DFT results

According to PET-OMat-S (machine-learned potential), tetragonal VIr<sub>4</sub>Ge<sub>3</sub> (space group I4/mmm, tetragonal) has an average volume per atom of 14.7 Å³/atom.
According to PBEsol, orthorhombic CdHg<sub>2</sub>ZnS<sub>4</sub> (space group Ama2, orthorhombic) (remark: doubtful: the gap is so narrow that the bands may be inverted) has a m<sub>h</sub>* (harmonic average over directions) of 0.115 m_e.
According to PBEsol, Ti4Si2SnPb (space group P2/m) (remark: without LO-TO splitting) has a maximum zone-center phonon frequency (no LO-TO splitting) of 440 1/cm.
At the PBEsol level, tetragonal Hf<sub>2</sub>GeSiO<sub>8</sub> (space group P-4m2, tetragonal) (+1% biaxial strain parallel to (001)) shows a strain perpendicular to the (001) plane of -1.006 %.
At the HSE06 level, β-niobium subcarbide (space group P-31m, trigonal) ([11-20], [1-100] shear strain component = +3.38%) shows a calculated band gap of 0.00 eV. As measured, unstrained NbC0.5 (alloy, orthorhombic) has a band gap of 0 eV (a metal, no gap).
According to r²SCAN, cubic LiZrCoSi (space group F-43m, cubic) (in the LiZrIrSi lattice) has a m<sub>h</sub>* (harmonic average over directions) of 1.215 m_e, a Hill shear modulus of 55.29 GPa, a polycrystalline Young's modulus (Hill) of 136.9 GPa, a second-order elastic constant C<sub>11</sub> of 160.2 GPa and a second-order elastic constant C<sub>12</sub> of 50.72 GPa.
At the HSE06 level, monoclinic BaN<sub>6</sub> (barium diazide) (space group P2<sub>1</sub>/m, monoclinic) shows a calculated band gap of 5.09 eV.
At the r²SCAN level, tetragonal CaPb<sub>2</sub>Te<sub>3</sub> (space group I4/mmm, tetragonal) shows a formation energy from the elements of -0.97 eV atom⁻¹.
At the vdW-DF-C09 level, rhombohedral InGaZnO<sub>4</sub> (indium gallium zinc oxide) (space group R3m, rhombohedral) ([11-20], [1-100] shear strain component = +4.5%) shows a calculated band gap of 1.22 eV. As measured, unstrained InGaZnO4 (R-3m) has a band gap of 3.5 eV (single crystal).
At the SevenNet-0 (machine-learned potential) level, Hf2CBi (space group P63/mmc) shows a formation energy from the elements of -0.70 eV atom⁻¹.
At the GW (G₀W₀@PBE) level, monoclinic Na<sub>3</sub>TaF<sub>8</sub> (sodium octafluorotantalate) (space group C2/c, monoclinic) shows a calculated band gap of 9.04 eV.
According to rev-vdW-DF2, trigonal NbSn<sub>2</sub>S<sub>2</sub>Se<sub>4</sub> (space group P3m1, trigonal) (+2.4% biaxial strain parallel to (0001)) has an average volume per atom of 23.7 Å³/atom.